Computed values

A (11-23)-oriented surface of ReBr3 (trirhenium nonabromide) (R-3m) was studied in the study of adsorption in HSE06 (starting from r2SCAN+rVV10's structures), where its adsorption energy of CO by HSE06 equals -0.25 eV. Within r2SCAN meta-GGA, intermetallic IrCu (P4/nmm) is found to have a net moment of 0.00 μB per atom. ordered HgAl2Ge0.5Si0.5As4 (Pm) was studied in r2SCAN+rVV10, where its shear modulus equals 38 GPa and its Young's modulus equals 98 GPa. the intermetallic CaCu3Al2 (110) surface (Cmmm) was studied in the study of adsorption in HSE06 (starting from r2SCAN's structures), where its adsorption energy of H by HSE06 equals -0.52 eV, its adsorption energy of N by HSE06 equals -1.10 eV and its adsorption energy of H less that of N by HSE06 equals 0.58 eV. Within HSE06 hybrid DFT, LiGaGe3P4 (P21/m) is found to have a calculated least direct gap of 0.71 eV. Within derived from a search for surface states (r2SCAN), SrSiO2(OH)2 (P212121) (remark: may differ on a face or cut of like energy) is found to have a share of the crystal's semilocal gap that the face keeps of 89 %. VW4Ge (I4/mmm) was studied in r2SCAN meta-GGA, where its density equals 14.95 g/cm³, its cohesive energy equals 6.79 eV/atom and its states at Fermi level equals 0.519 per eV per atom. In experiments on BiNbO4 (phase not stated), the density is 7.297 g/cm³ (from XRD lattice parameters). BiNbO4 (bismuth orthoniobate) (P2/c) was studied in r2SCAN meta-GGA, where its density equals 7.66 g/cm³, its energy above competing phases equals 17 meV/atom and its cohesive energy equals 5.63 eV/atom.